Computed values

Q: What does r2SCAN+rVV10 with HSE06 band edges give for a film of rhombohedral SrCN2 (01-12) on orthorhombic AlGaN2 (100) [wurtzite (11-20)]?
A: The valence offset (film less substrate) is -0.0369 eV and the conduction offset (film less substrate) is -0.0176 eV.

Task: estimate the HSE06 with spin–orbit coupling result for the Hg0.3125Zn0.625Cd0.0625S0.625Se0.375/Hg0.3125Zn0.6875S0.9375Se0.0625 heterojunction on a (110) ZnSe substrate.
Answer: electron barrier from the first layer into the second 0.0312 eV, hole barrier from the first layer into the second 0.166 eV, computed first layer's gap 1.69 eV and computed second layer's gap 1.88 eV

Q: What does r2SCAN+rVV10 with HSE06 band edges give for C2/m AlNbO4(20-1) on Fm-3m CaF2(110)?
A: The valence offset (film less substrate) is 2.75 eV and the conduction offset (film less substrate) is -1.63 eV.

Task: estimate the r2SCAN+rVV10 result for a monoclinic PbTi3O7 (100)/cubic MgS (100) stack.
Answer: work of separation 0.521 J/m², shortest distance across 2.00 Å and interface dipole -1.08 eV

Q: What does r2SCAN+rVV10 with HSE06 band edges give for a film of cubic TiPtGe (100) on zinc-blende ZnTe (100), coincidence cell 2?
A: The valence offset (film less substrate) is 0.594 eV and the conduction offset (film less substrate) is 0.0649 eV.

Task: estimate the r2SCAN+rVV10 result for monolayer PtSeS stacked on monolayer Mo0.25W0.75Te2.
Answer: binding energy 16.1 meV/Å², spacing 3.58 Å and interface dipole 0.227 eV

Q: What does a fit to the RPA's screening (on r2SCAN's bands) give for orthorhombic CaSc2Te4 (space group Pnma, orthorhombic)?
A: The inverse range of the screening is 1.20 Å⁻¹.

Task: estimate the r2SCAN with HSE06 band edges result for the NiGe/Si (110) contact.
Answer: electron barrier 0.570 eV and hole barrier 0.549 eV

Q: What does r2SCAN+rVV10 give for a wurtz-stannite Cu2CdSiS4 (010)/rock-salt NaI (100) stack?
A: The work of separation is 0.229 J/m², the shortest distance across is 2.77 Å and the interface dipole is 0.380 eV.

Task: estimate the r2SCAN+rVV10 with HSE06 band edges result for a film of tetragonal K2PtCl4 (111) on α-ThSiO4 (110).
Answer: valence offset (film less substrate) 1.78 eV and conduction offset (film less substrate) -1.95 eV

Q: What does r2SCAN+rVV10 give for a cubic ThN (100)/orthorhombic HfSi (210) stack?
A: The work of separation is 2.26 J/m², the shortest distance across is 2.37 Å and the contact potential is -1.80 eV.

Q: What does r2SCAN+rVV10 with HSE06 band edges give for a film of orthorhombic CsCuO (110) on cubic Si (111)?
A: The valence offset (film less substrate) is -0.123 eV and the conduction offset (film less substrate) is 0.948 eV.

Task: estimate the r2SCAN+rVV10 with HSE06 band edges result for a film of tetragonal AlGaAs2 (100) [zincblende (110)] on tetragonal CdSnP2 (110).
Answer: valence offset (film less substrate) 0.0629 eV and conduction offset (film less substrate) 0.614 eV

Task: estimate the r2SCAN+rVV10 result for a cubic LaPd3 (100)/tetragonal LaOBr (001) stack (remark: this method failed a lab check: work of separation).
Answer: work of separation 0.654 J/m²

Q: What does r2SCAN+rVV10 with HSE06 band edges give for a β-W (100) contact to tetragonal AgYTe2 (001) (remark: this method failed a lab check: a barrier's change between two metals on one substrate)?
A: The electron barrier is 0.541 eV and the hole barrier is 0.896 eV.

Task: estimate the r2SCAN+rVV10 result for a cubic ZrN (100)/chalcopyrite CuInTe2 (001) stack (remark: this method failed a lab check: work of separation).
Answer: work of separation 1.36 J/m²

Q: What does r2SCAN+rVV10 with HSE06 band edges give for a film of cubic SnF3 (100) on rock-salt LiI (100)?
A: The valence offset (film less substrate) is -1.96 eV and the conduction offset (film less substrate) is -2.95 eV.

Task: estimate the r2SCAN+rVV10 with HSE06 band edges result for P4/mmm FePt(001) on Cmce Ba2PdF6(100) (remark: this method failed a lab check: a barrier's change between two metals on one substrate).
Answer: electron barrier 1.78 eV and hole barrier 2.25 eV

Task: estimate the HSE result for trigonal Sc2WO6 (space group P321, trigonal).
Answer: computed band gap 4.5 eV

Task: estimate the r²SCAN result for tetragonal LiCu4 (space group I4/m, tetragonal).
Answer: volume 12 Å³/atom

Q: What does r2SCAN+rVV10 give for a cubic CaS (100)/cubic AlP (110) stack?
A: The work of separation is 0.407 J/m², the shortest distance across is 2.39 Å and the interface dipole is -1.30 eV.

Task: estimate the r2SCAN+rVV10 result for a film of Ag (111) on wurtzite-type ZnO (10−10).
Answer: spacing 2.28 Å

Q: What does r2SCAN+rVV10 with HSE06 band edges give for a film of cubic Na2S (110) on cubic BaS (100)?
A: The valence offset (film less substrate) is -0.0986 eV and the conduction offset (film less substrate) is 0.422 eV.

Task: estimate the HSE06 with spin–orbit coupling result for the GaAs/AlAs0.9375Sb0.0625 heterojunction on a (001) AlAs substrate.
Answer: electron barrier from the first layer into the second 0.0944 eV, hole barrier from the first layer into the second 0.437 eV, computed first layer's gap 1.27 eV and computed second layer's gap 1.80 eV

Q: What does r2SCAN+rVV10 give for a tetragonal Cu2WS4 (001)/cubic NaCl (100) stack?
A: The work of separation is 0.259 J/m², the shortest distance across is 2.99 Å and the interface dipole is -0.0474 eV.

Q: What does r2SCAN+rVV10 with HSE06 band edges give for a tetragonal Sr2Nb5O9 (001) contact to orthorhombic Si2N2O (010) (remark: this method failed a lab check: a barrier's change between two metals on one substrate)?
A: The electron barrier is 2.56 eV and the hole barrier is 4.09 eV.

Task: estimate the r2SCAN+rVV10 result for a cubic MgAu (100)/rock-salt MgO (100) stack (remark: this method failed a lab check: work of separation).
Answer: work of separation 0.683 J/m²

Q: What does r2SCAN+rVV10 give for a zircon-type HfSiO4 (110)/palmierite-type Sr3V2O8 (01-12) stack, coincidence cell 2?
A: The work of separation is 1.30 J/m², the shortest distance across is 1.80 Å and the interface dipole is 1.01 eV.

Q: What does r2SCAN+rVV10 give for a tetragonal InBi (001)/hexagonal Ru (10-11) stack, coincidence cell 3?
A: The work of separation is 2.59 J/m², the shortest distance across is 2.68 Å and the contact potential is -0.656 eV.

Q: What does r²SCAN give for a Tc3Sc electrode on Al2O3 (remark: a learned potential made the glass)?
A: The work function of the parted electrode is 3.26 eV and the unrelaxed work of separation is 3.19 J/m².

Q: What does r2SCAN+rVV10 give for a film of Rh (111) on Sr-ended orthorhombic perovskite-type SrZrO3 (101) (remark: this method failed a lab check: a work of adhesion's change between two substrates)?
A: The work of separation is 1.14 J/m², the work of adhesion (at most twice the metal's surface energy) is 1.14 J/m² and the contact angle is 125 degrees.

Q: What does r2SCAN+rVV10 give for a L12 NbIr3 (100)/rhombohedral RbLaS2 (10-14) stack?
A: The shortest distance across is 2.45 Å and the interface dipole is 2.58 eV.